First-principles data

[HSE06 hybrid DFT] Y3PSb2 (space group Fmmm): Debye temperature Θ_D from the average sound velocity = 314.4 K
[PET-MAD-S 1.6 (machine-learned potential)] ordered AgSe0.5S1.5 (space group Cc): Debye temperature Θ_D from the average sound velocity = 183.9 K